According to r2SCAN+rVV10, bis(ethylcyclopentadienyl)ruthenium adsorbed on a full inhibitor layer of thiophene (bound by thiophene → C4H3S* + ½ H2; 4.7 per nm²), less one molecule per cell, on bare Cu(111) slab (1.48 nm² cell) has a smallest separation between an Ru atom of the molecule and an H atom of an inhibitor of 2.95 Å, a z-position of the precursor Ru relative to the top heavy atom of the undisturbed layer of 2.4 Å and a net charge of the adsorbed molecule by Bader charge analysis of 0.00 e.